Relaxed structures from a DFT study of Zn on Si's site next to interstitial Co in Si (Fd-3m)

They can include metastable forms and reference structures, such as a clean host or a free molecule. Learned potentials proposed many of the starting structures, and made any amorphous part.

A periodic cell (CoSi215Zn, charge -1, net moment 2 μB), relaxed in HSE06:
217
Lattice="16.3327 0 0 0 0 16.3327 0 -16.3327 0" pbc="T T T"
Si 3.393 -12.883 0.633
Si 8.894 -2.052 0.634
Si 0.677 -15.661 0.679
Si 6.117 -15.66 0.692
Si 11.57 -15.65 0.684
Si 8.847 -12.93 0.68
Si 14.295 -12.931 0.681
Si 0.68 -10.205 0.681
Si 6.127 -10.208 0.684
Si 11.569 -10.208 0.681
Si 3.403 -7.483 0.682
Si 8.846 -7.482 0.681
Si 14.292 -7.485 0.681
Si 0.682 -4.762 0.685
Si 6.116 -4.767 0.679
Si 11.572 -4.764 0.681
Si 3.4 -2.045 0.695
Si 14.294 -2.041 0.682
Si 4.695 -14.254 2.005
Si 10.195 -14.295 2.045
Si 15.657 -14.292 2.042
Si 2.037 -11.566 2.044
Si 7.482 -11.582 2.045
Si 12.931 -11.571 2.04
Si 4.764 -8.846 2.044
Si 10.206 -8.846 2.04
Si 15.653 -8.845 2.042
Si 2.049 -6.117 2.049
Si 7.486 -6.12 2.042
Si 12.932 -6.124 2.042
Si 4.785 -3.393 2.044
Si 10.211 -3.408 2.044
Si 15.66 -3.395 2.049
Si 2.052 -0.66 2.044
Si 7.523 -0.75 2.005
Si 12.931 -0.68 2.044
Si 8.836 -15.66 3.41
Si 14.296 -15.654 3.404
Si 3.408 -15.635 3.385
Si 0.677 -12.929 3.412
Si 6.117 -12.942 3.41
Si 11.57 -12.933 3.401
Si 3.405 -10.211 3.404
Si 8.844 -10.208 3.401
Si 14.289 -10.206 3.402
Si 0.682 -7.484 3.403
Si 6.123 -7.481 3.404
Si 11.571 -7.488 3.402
Si 8.849 -4.767 3.412
Si 14.293 -4.762 3.403
Si 3.405 -4.746 3.408
Si 0.699 -2.039 3.408
Si 6.142 -2.037 3.385
Si 11.566 -2.039 3.404
Co 6.065 -15.712 3.462
Si 2.052 -14.294 4.743
Si 7.483 -3.393 4.743
Si 7.523 -14.254 4.833
Si 12.931 -14.294 4.763
Si 4.756 -11.58 4.771
Si 15.648 -11.565 4.761
Si 10.233 -11.544 4.757
Si 2.043 -8.847 4.765
Si 7.484 -8.846 4.763
Si 12.934 -8.843 4.762
Si 4.763 -6.116 4.764
Si 10.212 -6.129 4.761
Si 15.64 -6.137 4.766
Si 2.023 -3.421 4.79
Si 12.93 -3.401 4.765
Si 10.197 -0.688 4.771
Si 15.661 -0.681 4.764
Zn 4.677 -0.768 4.851
Si 0.699 -15.657 6.122
Si 11.566 -15.654 6.122
Si 6.142 -15.635 6.12
Si 3.4 -12.944 6.128
Si 8.894 -12.883 6.135
Si 14.294 -12.932 6.124
Si 0.681 -10.21 6.125
Si 6.123 -10.211 6.122
Si 11.582 -10.195 6.126
Si 3.403 -7.483 6.124
Si 8.845 -7.483 6.124
Si 14.286 -7.491 6.126
Si 0.661 -4.783 6.122
Si 11.567 -4.764 6.125
Si 6.12 -4.746 6.122
Si 8.833 -2.045 6.128
Si 14.295 -2.041 6.124
Si 3.351 -2.094 6.177
Si 4.785 -14.294 7.476
Si 10.211 -14.294 7.491
Si 15.66 -14.298 7.478
Si 2.044 -11.574 7.483
Si 7.483 -11.566 7.491
Si 12.933 -11.57 7.485
Si 4.763 -8.847 7.484
Si 10.207 -8.844 7.485
Si 15.652 -8.849 7.486
Si 2.039 -6.126 7.489
Si 7.479 -6.117 7.478
Si 12.928 -6.125 7.486
Si 4.737 -3.421 7.504
Si 10.203 -3.4 7.483
Si 15.651 -3.406 7.489
Si 2.023 -0.707 7.504
Si 7.483 -0.66 7.476
Si 12.93 -0.682 7.484
Si 3.405 -15.657 8.829
Si 14.293 -15.652 8.845
Si 0.682 -12.934 8.845
Si 11.572 -12.93 8.847
Si 3.403 -10.21 8.847
Si 8.847 -10.205 8.847
Si 14.292 -10.21 8.847
Si 0.68 -7.489 8.847
Si 6.125 -7.484 8.845
Si 11.567 -7.485 8.847
Si 8.843 -4.762 8.845
Si 14.288 -4.764 8.847
Si 6.12 -2.039 8.829
Si 11.567 -2.042 8.847
Si 8.849 -15.661 8.85
Si 6.116 -12.929 8.85
Si 3.405 -4.783 8.866
Si 0.661 -2.039 8.866
Si 2.049 -14.298 10.2
Si 7.486 -14.292 10.203
Si 12.932 -14.291 10.207
Si 4.767 -11.565 10.212
Si 10.208 -11.569 10.206
Si 15.654 -11.572 10.206
Si 2.041 -8.849 10.208
Si 7.486 -8.845 10.207
Si 12.93 -8.847 10.207
Si 4.762 -6.137 10.22
Si 10.205 -6.123 10.206
Si 15.652 -6.125 10.208
Si 2.039 -3.406 10.209
Si 7.479 -3.395 10.2
Si 12.928 -3.403 10.208
Si 4.763 -0.681 10.199
Si 10.212 -0.678 10.212
Si 15.64 -0.683 10.22
Si 0.682 -15.652 11.567
Si 6.123 -15.654 11.564
Si 11.571 -15.652 11.571
Si 3.403 -12.932 11.566
Si 8.846 -12.931 11.565
Si 14.292 -12.931 11.568
Si 0.68 -10.21 11.568
Si 6.125 -10.206 11.571
Si 11.569 -10.208 11.569
Si 3.401 -7.491 11.574
Si 8.846 -7.485 11.568
Si 14.291 -7.486 11.569
Si 0.68 -4.764 11.572
Si 6.125 -4.762 11.567
Si 11.567 -4.764 11.568
Si 3.403 -2.041 11.566
Si 8.845 -2.041 11.566
Si 14.286 -2.043 11.574
Si 4.764 -14.294 12.929
Si 10.206 -14.289 12.929
Si 15.653 -14.291 12.928
Si 2.043 -11.57 12.927
Si 7.488 -11.571 12.929
Si 12.93 -11.57 12.93
Si 4.765 -8.843 12.926
Si 10.207 -8.847 12.93
Si 15.653 -8.847 12.93
Si 2.041 -6.125 12.932
Si 7.486 -6.124 12.928
Si 12.93 -6.124 12.93
Si 4.763 -3.401 12.93
Si 10.207 -3.402 12.927
Si 15.652 -3.403 12.932
Si 2.043 -0.682 12.93
Si 7.484 -0.68 12.929
Si 12.934 -0.679 12.926
Si 3.405 -15.654 14.294
Si 8.844 -15.65 14.291
Si 14.289 -15.652 14.289
Si 0.68 -12.93 14.288
Si 6.127 -12.934 14.291
Si 11.569 -12.931 14.291
Si 3.401 -10.195 14.278
Si 8.846 -10.208 14.291
Si 14.291 -10.208 14.291
Si 0.68 -7.485 14.293
Si 6.125 -7.488 14.289
Si 11.569 -7.486 14.291
Si 3.403 -4.764 14.293
Si 8.847 -4.764 14.288
Si 14.292 -4.764 14.293
Si 0.681 -2.042 14.293
Si 6.123 -2.039 14.294
Si 11.582 -2.043 14.278
Si 2.037 -14.294 15.649
Si 4.77 -11.544 15.627
Si 4.767 -6.129 15.648
Si 7.483 -3.408 15.649
Si 10.233 -0.674 15.627
Si 15.648 -0.678 15.648
Si 7.482 -14.295 15.665
Si 12.931 -14.289 15.654
Si 10.209 -11.569 15.652
Si 15.654 -11.569 15.652
Si 2.043 -8.844 15.653
Si 7.488 -8.846 15.654
Si 12.93 -8.847 15.653
Si 10.208 -6.123 15.652
Si 15.654 -6.123 15.655
Si 2.044 -3.4 15.657
Si 12.933 -3.402 15.653
Si 4.756 -0.688 15.663

A periodic cell (CoSi215Zn, net moment 1 μB), relaxed in HSE06:
217
Lattice="16.3327 0 0 0 0 16.3327 0 -16.3327 0" pbc="T T T"
Si 3.389 -12.877 0.627
Si 8.9 -2.057 0.628
Si 0.666 -15.655 0.667
Si 6.114 -15.643 0.665
Si 11.577 -15.647 0.681
Si 8.852 -12.925 0.676
Si 14.295 -12.926 0.679
Si 0.679 -10.205 0.68
Si 6.126 -10.207 0.684
Si 11.568 -10.203 0.682
Si 3.402 -7.484 0.684
Si 8.843 -7.475 0.685
Si 14.289 -7.485 0.682
Si 0.679 -4.764 0.684
Si 11.568 -4.763 0.682
Si 6.115 -4.748 0.696
Si 3.385 -2.039 0.673
Si 14.293 -2.042 0.681
Si 10.211 -14.282 2.036
Si 15.654 -14.291 2.039
Si 4.71 -14.245 1.986
Si 2.037 -11.566 2.044
Si 7.486 -11.581 2.042
Si 12.934 -11.565 2.038
Si 4.764 -8.846 2.044
Si 10.202 -8.842 2.041
Si 15.653 -8.844 2.042
Si 2.045 -6.119 2.047
Si 12.927 -6.124 2.044
Si 15.655 -3.4 2.046
Si 2.027 -0.673 2.022
Si 7.546 -0.695 1.982
Si 12.934 -0.679 2.042
Si 7.478 -6.113 2.05
Si 4.744 -3.371 2.058
Si 10.21 -3.401 2.052
Si 3.408 -15.646 3.322
Si 6.197 -2.032 3.334
Si 14.296 -15.653 3.403
Si 8.864 -15.643 3.413
Si 0.688 -12.941 3.406
Si 6.12 -12.943 3.407
Si 11.577 -12.927 3.401
Si 3.406 -10.212 3.403
Si 8.843 -10.207 3.401
Si 14.293 -10.206 3.403
Si 0.682 -7.486 3.405
Si 6.12 -7.482 3.407
Si 11.563 -7.482 3.404
Si 3.393 -4.752 3.419
Si 14.291 -4.765 3.404
Si 8.833 -4.749 3.412
Si 0.689 -2.043 3.407
Si 11.574 -2.038 3.406
Co 6.056 -15.777 3.473
Si 2.066 -14.316 4.743
Si 12.935 -14.291 4.762
Si 7.542 -14.245 4.816
Si 4.759 -11.581 4.769
Si 15.656 -11.572 4.76
Si 10.237 -11.54 4.756
Si 2.044 -8.85 4.765
Si 7.483 -8.846 4.764
Si 12.932 -8.842 4.762
Si 4.76 -6.12 4.767
Si 10.202 -6.118 4.767
Si 15.637 -6.141 4.766
Si 2.005 -3.43 4.791
Si 7.471 -3.373 4.784
Si 12.932 -3.404 4.767
Si 10.21 -0.687 4.773
Si 15.656 -0.684 4.763
Zn 4.607 -0.706 4.917
Si 0.7 -15.667 6.12
Si 11.574 -15.65 6.125
Si 6.208 -15.647 6.117
Si 3.407 -12.954 6.12
Si 8.901 -12.876 6.139
Si 14.298 -12.933 6.124
Si 0.685 -10.215 6.124
Si 6.124 -10.212 6.122
Si 11.583 -10.194 6.128
Si 3.4 -7.485 6.127
Si 8.843 -7.484 6.126
Si 14.287 -7.496 6.128
Si 0.652 -4.79 6.13
Si 6.109 -4.752 6.134
Si 11.571 -4.766 6.128
Si 8.856 -2.04 6.142
Si 14.294 -2.044 6.126
Si 3.335 -2.124 6.193
Si 4.784 -14.318 7.459
Si 10.215 -14.293 7.491
Si 15.664 -14.3 7.476
Si 2.048 -11.583 7.48
Si 7.484 -11.566 7.49
Si 12.936 -11.57 7.484
Si 15.654 -8.855 7.485
Si 4.763 -8.85 7.484
Si 10.207 -8.845 7.485
Si 2.036 -6.13 7.492
Si 7.481 -6.119 7.483
Si 12.929 -6.131 7.488
Si 4.737 -3.43 7.522
Si 10.214 -3.408 7.492
Si 15.644 -3.41 7.493
Si 2.014 -0.712 7.513
Si 7.506 -0.674 7.5
Si 12.932 -0.683 7.486
Si 3.407 -15.667 8.828
Si 14.296 -15.653 8.844
Si 0.685 -12.937 8.843
Si 6.121 -12.943 8.838
Si 11.575 -12.928 8.847
Si 3.404 -10.215 8.843
Si 8.847 -10.205 8.849
Si 14.293 -10.212 8.848
Si 0.679 -7.494 8.849
Si 6.123 -7.486 8.846
Si 11.566 -7.487 8.85
Si 8.844 -4.764 8.849
Si 6.121 -2.044 8.839
Si 8.86 -15.655 8.861
Si 3.398 -4.791 8.876
Si 14.285 -4.769 8.852
Si 0.655 -2.048 8.872
Si 11.572 -2.042 8.851
Si 2.052 -14.3 10.196
Si 7.488 -14.291 10.206
Si 12.935 -14.291 10.205
Si 4.768 -11.573 10.203
Si 10.21 -11.567 10.205
Si 15.656 -11.574 10.205
Si 2.042 -8.855 10.206
Si 7.486 -8.844 10.208
Si 12.931 -8.849 10.208
Si 4.761 -6.141 10.223
Si 10.205 -6.125 10.21
Si 15.651 -6.129 10.209
Si 2.035 -3.41 10.216
Si 7.482 -3.4 10.205
Si 12.927 -3.406 10.212
Si 4.764 -0.684 10.204
Si 10.218 -0.68 10.217
Si 15.638 -0.684 10.222
Si 0.684 -15.654 11.564
Si 6.124 -15.653 11.564
Si 11.575 -15.65 11.571
Si 3.404 -12.933 11.562
Si 8.848 -12.926 11.565
Si 14.294 -12.931 11.567
Si 0.68 -10.211 11.567
Si 6.125 -10.207 11.567
Si 11.569 -10.208 11.569
Si 3.4 -7.496 11.574
Si 8.845 -7.485 11.571
Si 14.29 -7.487 11.571
Si 0.676 -4.769 11.575
Si 6.124 -4.765 11.569
Si 11.565 -4.765 11.572
Si 3.401 -2.044 11.566
Si 8.847 -2.042 11.567
Si 14.284 -2.045 11.576
Si 4.765 -14.291 12.926
Si 10.21 -14.286 12.925
Si 15.655 -14.291 12.925
Si 2.044 -11.57 12.924
Si 7.49 -11.565 12.927
Si 12.932 -11.569 12.928
Si 4.765 -8.842 12.928
Si 10.208 -8.845 12.931
Si 15.652 -8.849 12.93
Si 2.039 -6.131 12.932
Si 7.484 -6.124 12.933
Si 12.928 -6.125 12.932
Si 4.761 -3.404 12.929
Si 10.205 -3.401 12.931
Si 15.648 -3.405 12.933
Si 2.042 -0.683 12.928
Si 7.485 -0.679 12.926
Si 12.932 -0.678 12.928
Si 3.403 -15.65 14.287
Si 14.289 -15.65 14.285
Si 8.846 -15.647 14.283
Si 0.68 -12.928 14.285
Si 6.126 -12.927 14.284
Si 11.57 -12.928 14.29
Si 3.4 -10.194 14.277
Si 8.846 -10.203 14.292
Si 14.291 -10.208 14.291
Si 0.678 -7.487 14.294
Si 6.124 -7.482 14.297
Si 11.567 -7.484 14.293
Si 3.4 -4.766 14.289
Si 8.845 -4.763 14.293
Si 14.289 -4.765 14.295
Si 0.677 -2.042 14.289
Si 6.122 -2.038 14.286
Si 11.579 -2.044 14.281
Si 2.036 -14.293 15.645
Si 10.211 -11.563 15.649
Si 15.655 -11.567 15.65
Si 4.772 -11.541 15.624
Si 2.036 -3.408 15.647
Si 10.234 -0.665 15.627
Si 15.643 -0.68 15.642
Si 7.492 -14.283 15.65
Si 12.935 -14.286 15.65
Si 2.042 -8.845 15.653
Si 7.487 -8.842 15.658
Si 12.93 -8.845 15.652
Si 4.761 -6.118 15.659
Si 10.205 -6.121 15.655
Si 15.65 -6.125 15.655
Si 7.475 -3.401 15.651
Si 12.929 -3.401 15.656
Si 4.755 -0.687 15.651

A periodic cell (CoSi215Zn, charge +1), relaxed in HSE06:
217
Lattice="16.3327 0 0 0 0 16.3327 0 -16.3327 0" pbc="T T T"
Co 6.228 -7.59 0.577
Si 11.569 -15.651 0.677
Si 0.682 -15.648 0.681
Si 6.128 -15.649 0.677
Si 3.412 -12.922 0.679
Si 8.853 -12.923 0.662
Si 14.29 -12.93 0.677
Si 0.675 -10.206 0.68
Si 11.561 -10.215 0.662
Si 3.38 -7.484 0.682
Si 14.287 -7.489 0.677
Si 0.67 -4.762 0.683
Si 11.56 -4.774 0.679
Si 6.123 -4.741 0.682
Si 3.401 -2.032 0.683
Si 8.845 -2.036 0.68
Si 14.286 -2.043 0.681
Si 6.039 -10.201 0.766
Si 8.839 -7.401 0.765
Si 4.768 -14.286 2.037
Si 10.205 -14.286 2.036
Si 15.65 -14.289 2.04
Si 2.037 -11.57 2.035
Si 7.501 -11.551 2.029
Si 12.925 -11.566 2.036
Si 10.189 -8.862 2.029
Si 15.647 -8.846 2.041
Si 12.925 -6.129 2.037
Si 10.208 -3.398 2.034
Si 15.645 -3.402 2.046
Si 2.04 -0.674 2.046
Si 7.485 -0.676 2.041
Si 12.928 -0.679 2.04
Si 4.696 -8.863 2.109
Si 2.035 -6.113 2.053
Si 7.502 -6.057 2.109
Si 4.752 -3.397 2.053
Si 14.291 -15.653 3.4
Si 3.402 -15.644 3.403
Si 8.848 -15.648 3.399
Si 0.678 -12.931 3.403
Si 6.126 -12.922 3.393
Si 11.57 -12.931 3.397
Si 8.851 -10.213 3.41
Si 14.287 -10.209 3.399
Si 0.67 -7.483 3.404
Si 6.123 -7.484 3.425
Si 11.56 -7.488 3.393
Si 3.394 -4.756 3.411
Si 14.283 -4.763 3.403
Si 0.678 -2.039 3.403
Si 6.122 -2.032 3.404
Si 11.57 -2.039 3.403
Si 3.342 -10.227 3.463
Si 8.866 -4.704 3.463
Si 2.041 -14.287 4.764
Si 7.488 -14.286 4.76
Si 12.931 -14.293 4.759
Si 4.771 -11.57 4.769
Si 10.214 -11.575 4.766
Si 15.65 -11.567 4.761
Si 7.493 -8.854 4.767
Si 2.012 -8.832 4.793
Si 12.925 -8.85 4.759
Si 4.752 -6.113 4.77
Si 10.208 -6.132 4.768
Si 15.645 -6.121 4.765
Si 2.035 -3.396 4.771
Si 7.471 -3.373 4.793
Si 12.926 -3.403 4.764
Si 4.76 -0.674 4.765
Si 10.206 -0.679 4.761
Si 15.651 -0.679 4.763
Si 0.681 -15.653 6.124
Si 11.572 -15.655 6.119
Si 6.124 -15.648 6.123
Si 3.402 -12.931 6.127
Si 8.848 -12.932 6.125
Si 14.293 -12.934 6.119
Si 0.668 -10.212 6.137
Si 6.125 -10.206 6.131
Si 11.57 -10.21 6.125
Si 3.401 -7.483 6.135
Si 8.845 -7.486 6.131
Si 14.286 -7.486 6.123
Si 0.678 -4.764 6.128
Si 6.122 -4.762 6.135
Si 11.57 -4.764 6.127
Si 3.402 -2.039 6.128
Si 8.851 -2.029 6.137
Si 14.291 -2.043 6.124
Si 4.766 -14.289 7.487
Si 10.211 -14.297 7.48
Si 15.654 -14.292 7.484
Si 2.044 -11.567 7.488
Si 7.489 -11.571 7.486
Si 12.936 -11.573 7.479
Si 10.209 -8.85 7.486
Si 4.764 -8.846 7.491
Si 15.65 -8.845 7.488
Si 2.04 -6.121 7.493
Si 7.485 -6.125 7.491
Si 12.928 -6.127 7.487
Si 4.76 -3.402 7.493
Si 10.206 -3.405 7.488
Si 15.651 -3.403 7.487
Si 2.042 -0.679 7.487
Si 7.484 -0.679 7.488
Si 12.931 -0.683 7.484
Si 3.405 -15.653 8.846
Si 8.852 -15.662 8.837
Si 14.295 -15.656 8.843
Si 0.686 -12.934 8.844
Si 6.128 -12.93 8.848
Si 11.576 -12.938 8.836
Si 8.851 -10.213 8.847
Si 14.301 -10.214 8.837
Si 11.569 -7.489 8.848
Si 14.291 -4.766 8.846
Si 0.681 -2.043 8.847
Si 11.572 -2.047 8.844
Si 3.406 -10.209 8.851
Si 0.682 -7.486 8.851
Si 6.128 -7.489 8.851
Si 3.402 -4.763 8.855
Si 8.848 -4.767 8.851
Si 6.124 -2.043 8.851
Si 2.046 -14.293 10.207
Si 7.49 -14.31 10.189
Si 12.935 -14.296 10.203
Si 4.769 -11.566 10.213
Si 10.218 -11.58 10.195
Si 15.658 -11.573 10.202
Si 7.49 -8.851 10.208
Si 12.949 -8.851 10.189
Si 2.046 -8.85 10.213
Si 4.768 -6.129 10.213
Si 10.205 -6.131 10.213
Si 15.651 -6.127 10.21
Si 2.041 -3.403 10.212
Si 7.488 -3.407 10.213
Si 12.931 -3.408 10.207
Si 4.766 -0.679 10.21
Si 10.211 -0.687 10.202
Si 15.654 -0.683 10.207
Si 8.86 -12.964 11.535
Si 11.603 -10.221 11.534
Si 0.686 -15.655 11.566
Si 6.128 -15.651 11.569
Si 11.576 -15.663 11.562
Si 3.408 -12.931 11.568
Si 14.302 -12.938 11.562
Si 0.681 -10.21 11.567
Si 6.143 -10.215 11.577
Si 3.412 -7.488 11.577
Si 8.854 -7.504 11.577
Si 14.29 -7.489 11.569
Si 0.678 -4.764 11.568
Si 6.126 -4.774 11.577
Si 11.57 -4.769 11.568
Si 3.403 -2.039 11.568
Si 8.848 -2.042 11.567
Si 14.293 -2.047 11.566
Si 4.769 -14.286 12.933
Si 10.218 -14.304 12.92
Si 15.658 -14.297 12.927
Si 2.039 -11.575 12.924
Si 7.516 -11.611 12.888
Si 12.942 -11.58 12.92
Si 4.776 -8.862 12.949
Si 10.25 -8.877 12.888
Si 15.652 -8.85 12.929
Si 2.037 -6.132 12.93
Si 7.501 -6.138 12.949
Si 12.925 -6.131 12.933
Si 4.771 -3.398 12.93
Si 10.214 -3.4 12.924
Si 15.65 -3.405 12.932
Si 2.044 -0.679 12.932
Si 7.489 -0.68 12.929
Si 12.936 -0.687 12.927
Si 8.939 -10.3 14.199
Si 8.851 -15.652 14.287
Si 14.301 -15.662 14.286
Si 3.406 -15.648 14.29
Si 11.603 -12.964 14.278
Si 0.681 -12.932 14.289
Si 6.143 -12.923 14.284
Si 3.395 -10.213 14.287
Si 14.291 -10.213 14.287
Si 0.675 -7.486 14.293
Si 11.561 -7.504 14.284
Si 6.04 -7.401 14.299
Si 8.851 -4.756 14.286
Si 14.287 -4.767 14.29
Si 3.343 -4.704 14.272
Si 0.668 -2.029 14.287
Si 6.125 -2.036 14.293
Si 11.57 -2.042 14.289
Zn 7.617 -8.981 15.521
Si 2.046 -14.286 15.65
Si 7.49 -14.291 15.648
Si 12.949 -14.31 15.648
Si 4.776 -11.551 15.637
Si 10.249 -11.611 15.622
Si 15.652 -11.571 15.649
Si 2.038 -8.854 15.645
Si 12.93 -8.851 15.648
Si 4.696 -6.057 15.636
Si 10.189 -6.138 15.637
Si 7.493 -3.399 15.645
Si 12.925 -3.407 15.65
Si 10.209 -0.68 15.649
Si 15.647 -6.125 15.653
Si 2.012 -3.373 15.667
Si 4.764 -0.676 15.653
Si 15.65 -0.679 15.654

A periodic cell (CoSi215Zn, charge +1), relaxed in HSE06:
217
Lattice="16.3327 0 0 0 0 16.3327 0 -16.3327 0" pbc="T T T"
Si 3.384 -12.87 0.62
Si 8.908 -2.061 0.62
Si 0.69 -15.654 0.689
Si 6.127 -15.651 0.658
Si 11.58 -15.65 0.678
Si 8.855 -12.923 0.672
Si 14.3 -12.93 0.679
Si 0.681 -10.206 0.68
Si 6.128 -10.199 0.678
Si 11.573 -10.206 0.68
Si 3.403 -7.482 0.683
Si 8.848 -7.478 0.679
Si 14.291 -7.487 0.682
Si 0.68 -4.765 0.685
Si 6.124 -4.756 0.689
Si 11.572 -4.765 0.68
Si 3.399 -2.047 0.672
Si 14.296 -2.043 0.683
Si 10.215 -14.28 2.03
Si 15.658 -14.296 2.045
Si 4.748 -14.224 1.974
Si 2.042 -11.565 2.048
Si 7.498 -11.564 2.03
Si 12.938 -11.568 2.037
Si 4.766 -8.843 2.041
Si 10.21 -8.84 2.037
Si 15.655 -8.846 2.043
Si 2.045 -6.12 2.046
Si 7.482 -6.12 2.045
Si 12.932 -6.123 2.043
Si 10.214 -3.403 2.048
Si 15.658 -3.4 2.046
Si 7.554 -0.697 1.974
Si 12.935 -0.68 2.041
Si 4.75 -3.385 2.054
Si 2.061 -0.696 2.054
Si 3.41 -15.568 3.317
Si 6.21 -2.035 3.318
Si 8.87 -15.651 3.4
Si 14.296 -15.656 3.405
Si 0.69 -12.94 3.404
Si 6.127 -12.908 3.4
Si 11.58 -12.929 3.399
Si 3.405 -10.203 3.402
Si 8.849 -10.199 3.399
Si 14.297 -10.21 3.401
Si 0.682 -7.485 3.405
Si 6.123 -7.483 3.405
Si 11.568 -7.482 3.401
Si 3.397 -4.757 3.42
Si 8.838 -4.756 3.404
Si 14.293 -4.764 3.405
Si 0.689 -2.049 3.42
Si 11.576 -2.04 3.402
Co 6.021 -15.757 3.506
Si 10.238 -11.54 4.748
Si 2.061 -14.304 4.778
Si 12.935 -14.292 4.762
Si 7.554 -14.224 4.779
Si 4.757 -11.566 4.77
Si 15.658 -11.574 4.765
Si 2.041 -8.847 4.766
Si 7.486 -8.843 4.762
Si 12.933 -8.845 4.761
Si 4.761 -6.125 4.767
Si 10.205 -6.12 4.765
Si 15.634 -6.144 4.766
Si 2 -3.445 4.793
Si 7.474 -3.385 4.778
Si 12.931 -3.404 4.766
Si 10.212 -0.688 4.77
Si 15.653 -0.685 4.767
Zn 4.632 -0.814 4.896
Si 0.689 -15.671 6.131
Si 11.576 -15.653 6.122
Si 6.21 -15.568 6.117
Si 3.399 -12.923 6.129
Si 8.908 -12.87 6.143
Si 14.296 -12.934 6.125
Si 0.68 -10.208 6.125
Si 6.125 -10.203 6.122
Si 11.582 -10.196 6.128
Si 3.399 -7.486 6.129
Si 8.845 -7.482 6.125
Si 14.282 -7.496 6.129
Si 0.647 -4.799 6.137
Si 6.107 -4.757 6.131
Si 11.57 -4.766 6.125
Si 8.855 -2.047 6.129
Si 14.292 -2.046 6.129
Si 3.311 -2.135 6.217
Si 4.75 -14.304 7.467
Si 10.214 -14.299 7.485
Si 15.658 -14.297 7.482
Si 2.036 -11.567 7.491
Si 7.48 -11.565 7.485
Si 12.933 -11.572 7.483
Si 15.648 -8.853 7.488
Si 4.761 -8.847 7.487
Si 10.206 -8.845 7.483
Si 2.032 -6.138 7.496
Si 7.481 -6.12 7.482
Si 12.925 -6.131 7.488
Si 4.734 -3.445 7.527
Si 10.212 -3.409 7.491
Si 15.641 -3.413 7.496
Si 2.001 -0.711 7.527
Si 7.474 -0.696 7.467
Si 12.931 -0.684 7.486
Si 3.397 -15.671 8.839
Si 8.838 -15.654 8.838
Si 14.293 -15.655 8.846
Si 0.68 -12.935 8.847
Si 6.124 -12.94 8.838
Si 11.572 -12.93 8.847
Si 3.402 -10.208 8.848
Si 8.848 -10.206 8.847
Si 14.29 -10.214 8.85
Si 6.123 -7.485 8.846
Si 11.565 -7.489 8.85
Si 8.843 -4.765 8.847
Si 6.107 -2.049 8.839
Si 11.57 -2.043 8.848
Si 0.674 -7.497 8.854
Si 3.39 -4.799 8.881
Si 14.281 -4.771 8.854
Si 0.647 -2.055 8.881
Si 2.045 -14.297 10.202
Si 7.482 -14.296 10.202
Si 12.932 -14.293 10.205
Si 4.762 -11.574 10.202
Si 10.209 -11.569 10.203
Si 15.652 -11.574 10.208
Si 2.039 -8.853 10.213
Si 7.485 -8.846 10.205
Si 12.929 -8.849 10.208
Si 4.761 -6.144 10.226
Si 10.204 -6.126 10.209
Si 15.648 -6.13 10.212
Si 2.032 -3.413 10.22
Si 7.481 -3.4 10.202
Si 12.925 -3.406 10.213
Si 4.761 -0.685 10.207
Si 10.205 -0.683 10.202
Si 15.634 -0.684 10.226
Si 0.682 -15.655 11.567
Si 6.123 -15.656 11.565
Si 11.568 -15.652 11.564
Si 3.403 -12.934 11.564
Si 8.848 -12.93 11.56
Si 14.291 -12.933 11.569
Si 0.678 -10.214 11.571
Si 6.126 -10.21 11.564
Si 11.569 -10.209 11.569
Si 3.398 -7.496 11.578
Si 8.845 -7.487 11.569
Si 14.288 -7.49 11.572
Si 0.674 -4.771 11.579
Si 6.123 -4.764 11.567
Si 11.564 -4.767 11.571
Si 3.399 -2.046 11.568
Si 8.844 -2.043 11.564
Si 14.282 -2.047 11.578
Si 4.766 -14.292 12.925
Si 10.21 -14.287 12.923
Si 15.655 -14.293 12.928
Si 2.044 -11.572 12.927
Si 7.491 -11.568 12.923
Si 12.932 -11.57 12.928
Si 4.767 -8.845 12.927
Si 10.208 -8.846 12.928
Si 15.652 -8.849 12.932
Si 2.039 -6.131 12.936
Si 7.485 -6.123 12.928
Si 12.929 -6.126 12.932
Si 4.761 -3.404 12.929
Si 10.206 -3.401 12.927
Si 15.648 -3.406 12.936
Si 2.041 -0.684 12.929
Si 7.486 -0.68 12.925
Si 12.933 -0.679 12.927
Si 3.405 -15.653 14.285
Si 14.297 -15.652 14.292
Si 8.849 -15.65 14.281
Si 0.681 -12.93 14.288
Si 6.128 -12.929 14.281
Si 11.572 -12.93 14.288
Si 3.4 -10.196 14.278
Si 8.848 -10.206 14.288
Si 14.292 -10.209 14.291
Si 0.678 -7.489 14.296
Si 6.126 -7.482 14.292
Si 11.569 -7.486 14.291
Si 3.402 -4.766 14.291
Si 8.848 -4.765 14.288
Si 14.29 -4.767 14.296
Si 0.68 -2.043 14.291
Si 6.125 -2.04 14.285
Si 11.582 -2.046 14.278
Si 2.042 -14.299 15.647
Si 7.498 -14.28 15.646
Si 10.215 -11.563 15.645
Si 4.779 -11.54 15.622
Si 2.036 -3.409 15.649
Si 7.48 -3.403 15.647
Si 4.757 -0.688 15.648
Si 10.238 -0.666 15.622
Si 12.938 -14.287 15.65
Si 15.657 -11.569 15.651
Si 2.044 -8.845 15.654
Si 7.491 -8.84 15.65
Si 12.932 -8.846 15.652
Si 4.762 -6.12 15.656
Si 10.209 -6.121 15.651
Si 15.652 -6.126 15.656
Si 12.933 -3.401 15.654
Si 15.658 -0.683 15.656
